Calculations on 3R-MoSeS (space group R3m) with r2SCAN+rVV10 and r2SCAN yield a maximum TSM electromechanical coupling k² of 3.5 %, a maximum e31,f of 0.65 C/m2 and an energy-harvesting figure of merit FOM_max of 3.0 GPa.

With r2SCAN+rVV10 and r2SCAN, we obtain for InSbSe (space group Cm, #8) a maximum TSM electromechanical coupling k² of 6.0 %, a maximum e31,f of 0.35 C/m2 and an energy-harvesting figure of merit FOM_max of 0.82 GPa.